Compound; Symmetry; Case; Functional; Remark; Result
Cu2Sc2O5; Pna21; -; r2SCAN+U (on a learned potential's structures, which DFT didn't relax again where its forces were small, with any size correction from that potential's own relaxations); here with no correction for the supercell's size; migration barrier for O by vacancies along the easiest path 1.74 eV
scheelite-type sodium perrhenate; -; -; HSE; -; calculated band gap 5.14 eV
Hf2Al4C5; R-3m; phosphorus interstitial defect; r²SCAN; with the framework broken; binding energy of one added P atom -1.04 eV
MgTi2O5; C2/c; (10-1) surface, on: cation; r2SCAN+U; with the H2O split; adsorption energy of H2O on a metal or metalloid ion -2.33 eV